| compound | space group | system | method | remark | result | measured |
|---|---|---|---|---|---|---|
| In3PAs2 | No. 164 | (10-10) surface, 13.7 Å slab | optB86b-vdW | - | vacuum work function 4.66 eV | - |
| Mg2HfO4 | Fd-3m | neutral Hf vacancy, 28-atom cell | r2SCAN | - | theoretical largest spacing between adjacent energy levels near the Fermi level 3.358 eV; theoretical occupied-unoccupied gap 3.358 eV | - |
| InBi3Te4 | No. 139 | (100) surface, 16.0 Å slab | HSE06 | - | vacuum work function 3.89 eV | - |
| BiSe2 | No. 12 | 2D form, 3-layer | r2SCAN+D3(BJ) | - | EA 3.92 eV | - |
| Mg3Y3RhPd2 | No. 189 | (10-10) surface, 19.0 Å slab | SevenNet-l3i5 (machine-learned potential) | - | surface energy γ 0.75 J/m² | - |
| Na3PuO4 | No. 69 | - | PBEsol+SOC | doubtful: the moment doesn't fit the electron count, so bands are partly filled on this k-mesh | highest spin magnetic moment among all atomic sites 2.822 μ_B; maximum absolute m_orb over all atomic sites 1.679 μ_B | - |
| Sc3Pt2Au | No. 123 | neutral Au_Pt defect, 24-atom cell, chemical potentials of the pure elements | r2SCAN | - | E_f 0.90 eV | - |
| galena (PbS) | Fm-3m | Mn substituting for Pb, 1 in 16 | PBEsol | - | total spin magnetic moment of the cell 5 μ_B; highest spin magnetic moment among all atomic sites 4.183 μ_B | - |
| Sc2GeTe | No. 166 | - | r2SCAN-L | - | D(E) averaged from about 0.4 eV below to about 0.4 eV above EF 0.184 states/eV per atom | - |
| BaAg2SnS3Se | No. 1 | - | r2SCAN | - | unit-cell parameter a 6.463 Å; lattice constant b 6.507 Å; c-axis lattice parameter 6.544 Å | - |
| calcium titanate-type MgAl2O4 | - | Ni_Al defect, 1/20 substitution | PBEsol | - | total spin magnetic moment of the cell 1 μ_B; highest spin magnetic moment among all atomic sites 0.741 μ_B | - |
| TiRh5 | Cmmm | - | r2SCAN | - | D(E) averaged from about 0.2 eV below to about 0.2 eV above EF 1.023 states/eV per atom | - |
| Ba2LaRuO6 | No. 2 | Zr_La defect, 1/4 substitution | r2SCAN+D3(BJ) | not the ground state; doubtful: it includes the strain energy of another functional's geometry | ΔE_sub -1.19 eV | - |
| WCo2Ni | I4/mmm | (100) surface, 7.2 Å film | r2SCAN+rVV10 | - | surface energy γ 3.76 J/m² | - |
| HfPt2Cu | I4/mmm | - | PBEsol | - | mean atomic volume 15.2 Å^3/atom | - |
| LaTlInBiSe4 | P2/m | - | HSE06 | - | formation energy per atom -0.99 eV/atom | - |
| Li2ScMnSe4 | No. 10 | Bi_Se defect (next to 3 Li, 2 Mn and 1 Sc), 1/16 substitution | PBEsol | - | ΔE_sub 2.10 eV | - |
| Au5In2 | No. 15 | (001) surface, 11.3 Å slab | HSE06 | - | D(E) averaged from about 0.2 eV below to about 0.2 eV above EF 0.268 states/eV per atom | - |
| Sc8Sn2Se3S3 | No. 12 | - | HISS | - | mean atomic volume 20.4 Å^3/atom | - |
| ordered In0.375Al0.625N | No. 8 | - | r2SCANh | - | theoretical largest spacing between adjacent energy levels near the Fermi level 2.780 eV; theoretical occupied-unoccupied gap 2.780 eV | - |
| Ga2S2Te | - | I_Te defect in a sheet, 1/12 substitution | rev-vdW-DF2 | - | D(E) averaged from about 0.4 eV below to about 0.4 eV above EF 0.257 states/eV per atom | - |
| BaV2F6 | No. 162 | neutral Vac_F defect, supercell of 27 atoms | r2SCAN | not the ground state | total spin magnetic moment of the cell 19 μ_B; highest spin magnetic moment among all atomic sites 2.487 μ_B | - |
| ordered AgTe0.5S1.5 | No. 9 | Cd_Ag defect (site 1 of 2), 1/12 substitution | HSE06 | - | theoretical largest spacing between adjacent energy levels near the Fermi level 1.078 eV; theoretical occupied-unoccupied gap 0.000 eV | - |
| Cs2CaCl2I2 | No. 139 | (100) surface, 10.8 Å slab | r2SCAN+D4 | - | IP 5.64 eV | - |
| Ti2SiWC4 | No. 8 | - | r2SCAN | - | mean atomic volume 12.3 Å^3/atom | - |
| Al6PAs4Sb | Pm | Se substituting for Sb, 1 in 4 | AM05 | - | theoretical largest spacing between adjacent energy levels near the Fermi level 1.208 eV; theoretical occupied-unoccupied gap 0.000 eV | - |
| rock-salt GaN | - | Sb_Ga defect, 1/27 substitution | HSE06 | - | theoretical largest spacing between adjacent energy levels near the Fermi level 1.278 eV; theoretical occupied-unoccupied gap 0.455 eV | undoped GaN (P63mc): band gap = 3.36 eV (bulk) |
| Ta2Nb4CN5 | No. 12 | - | PET-OMAD-S (machine-learned potential) | - | lowest zone-centre optic mode frequency (negative when imaginary) 142.9 cm-1 | - |
| ordered ZnSe0.5Te0.5 | No. 8 | (010) surface, 4.1 Å slab | HISS | - | theoretical direct band gap 3.648 eV | bulk ZnSe0.5Te0.5 (alloy, F-43m): band gap = 2.3 eV |
| YIr4Ga6 | No. 121 | (001) surface, 9.2 Å slab | HSE06 | - | vacuum work function 4.58 eV | - |
| Pt3Cu2Al10 | No. 12 | neutral V_Cu defect, supercell of 45 atoms | PBEsol | - | D(E) averaged from about 0.4 eV below to about 0.4 eV above EF 0.359 states/eV per atom | - |
| ordered Hg0.75Zn0.25Se | No. 121 | - | LDA | - | theoretical bandgap energy 0.00 eV | - |